- monoclinic Zr4TeSSe6 [Pm, monoclinic]: r2SCAN+D3(BJ) enthalpy of mixing ΔH<sub>mix</sub> from the Pmn21 end members Zr<sub>2</sub>SSe<sub>3</sub> and Zr<sub>2</sub>TeSe<sub>3</sub> 1.957 meV per atom